Calculated properties

With r²SCAN+rVV10, we obtain for the reaction [C6H4FN]H* + Hf(NMe2)4 → [C6H4FN]Hf(NMe2)3* + HNMe2 (Hf(NMe2)4 = tetrakis(dimethylamido)hafnium) at a full inhibitor layer of FC6H4NH2 (bound by FC6H4NH2 + OH* → C6H5NF* + H2O; 3.3 per nm²) on amorphous HfO2 with 6.7 OH per nm² (1.19 nm² cell) (remark: an unconfirmed saddle; one patch of a glass that a learned potential made; other bonds change too) a shorter reacting H-N distance at the transition state of 1.22 Å, a longer active H-N distance in the transition state of 1.40 Å, a shorter reacting Hf-N distance at the transition state of 2.24 Å and a longer active Hf-N distance in the transition state of 3.66 Å.